| Compound | Space group | System | Method | Remark | Result |
|---|---|---|---|---|---|
| tetragonal Cu3Pd4H3 | I4mm, no. 107 | - | r2SCAN+rVV10 | - | formation energy -0.09 eV per atom |
| La4B6O15 | C2/c | - | r²SCAN | - | free path beyond which half of the heat is carried at 300 K by the Boltzmann equation in r2SCAN 36.8 nm; share of the heat-carrying phonons' scattering that is by four-phonon collisions at 300 K by the Boltzmann equation in r2SCAN 4.0 % |
| cubic In6CdSb4Se4 | F-43m, no. 216 | - | r2SCAN+rVV10 | - | formation energy -0.36 eV per atom |
| orthorhombic AuKS | Pnma, no. 62 | - | r2SCAN+rVV10 | - | shear modulus 6 GPa; Young's modulus 16 GPa |
| antifluorite Mg2Sn | Fm-3m | - | r2SCAN+rVV10 | - | magnetic moment 0.00 μB per atom |
| tetragonal CdCaF4 | I41/amd, no. 141 | - | r²SCAN | - | magnetic moment 0.00 μB per atom |
| rhombohedral Fe3MnThP12 | R-3, no. 148 | double counting: fixed, bands: r2scan, kelvin: 600 | r2SCAN+DMFT at 600 K with a fixed double counting, paramagnetic, with an assumed rate for phonons | with mostly assumed scattering | resistivity at 600 K by DMFT 491 μΩ cm |
| rhombohedral RhLa6O12 | R-3, no. 148 | - | Boltzmann equation in the hybrid HSE06 | - | share of the lattice thermal conductivity that is tunnelling between modes at 300 K by the Boltzmann equation in HSE06 20.85 %; mean width of the phonons, as a share of their frequency, at 300 K by the Boltzmann equation in HSE06 4.14 % |
| rhombohedral Ti5Al3N9H2 | R3m, no. 160 | - | r²SCAN | - | volume 10.7 Å³ per atom |
| monoclinic GaCsP2 | P21/c, no. 14 | - | HSE | - | calculated least direct gap 2.66 eV |
| Cs2Te2S | Pnma | (201) surface | r²SCAN | - | ionization energy 3.97 eV |
| MgHg2CdTe4 | I-42m | - | r2SCAN+rVV10 | - | shear modulus 13 GPa; Young's modulus 36 GPa |